## interstitial In near the a-SiO₂/a-InGaZnO₄ interface (model 2), 5.1 Å into the amorphous InGaZnO4 from interface 1, bonded to 5 O at charge +3
HISS results
remark: one site in one model; shallow levels aren't counted; includes a wider rearrangement of the stack; the defect moves or rebonds away from this site
stable charge across the gap of amorphous InGaZnO4: 3 e